Mg5RhAu2 in Pbam by r²SCAN -> reflectance (450 nm) 64 %, reflectance (550 nm) 68 %, reflectance (633 nm) 70 %, reflectance (650 nm) 71 %
Co3Ge in Fm-3m by r²SCAN -> reflectance (450 nm) 40 %, reflectance (550 nm) 66 %, reflectance (633 nm) 58 %, reflectance (650 nm) 56 %
LaYCuZn in F-43m by r²SCAN -> reflectance (450 nm) 48 %, reflectance (550 nm) 47 %, reflectance (633 nm) 52 %, reflectance (650 nm) 54 %
PdY in Cmcm by r²SCAN -> reflectance (450 nm) 44 %, reflectance (550 nm) 52 %, reflectance (633 nm) 54 %, reflectance (650 nm) 55 %
Sc2B3C in Pmm2 by r²SCAN -> reflectance (450 nm) 40 %, reflectance (550 nm) 39 %, reflectance (633 nm) 37 %, reflectance (650 nm) 36 %
HfTi3 in Pmmn by r²SCAN -> reflectance (450 nm) 58 %, reflectance (550 nm) 59 %, reflectance (633 nm) 60 %, reflectance (650 nm) 59 %
Ag2AsS2 in C2/m by r²SCAN -> reflectance (450 nm) 26 %, reflectance (550 nm) 21 %, reflectance (633 nm) 24 %, reflectance (650 nm) 25 %
In$_8$Mg in I4/mmm by r²SCAN -> reflectance (450 nm) 91 %, reflectance (550 nm) 91 %, reflectance (633 nm) 90 %, reflectance (650 nm) 90 %
Sr2AuGeSi2 in Fmmm by r²SCAN -> reflectance (450 nm) 45 %, reflectance (550 nm) 42 %, reflectance (633 nm) 40 %, reflectance (650 nm) 40 %
Al$_5$Ni$_4$Ta in P4/mmm by r²SCAN -> reflectance (450 nm) 47 %, reflectance (550 nm) 50 %, reflectance (633 nm) 56 %, reflectance (650 nm) 56 %
InZnPd in Cmcm by r²SCAN -> reflectance (450 nm) 58 %, reflectance (550 nm) 58 %, reflectance (633 nm) 60 %, reflectance (650 nm) 60 %
HfTaTe4 in C2/m by r²SCAN+rVV10 -> reflectance (450 nm) 29 %, reflectance (550 nm) 30 %, reflectance (633 nm) 37 %, reflectance (650 nm) 38 %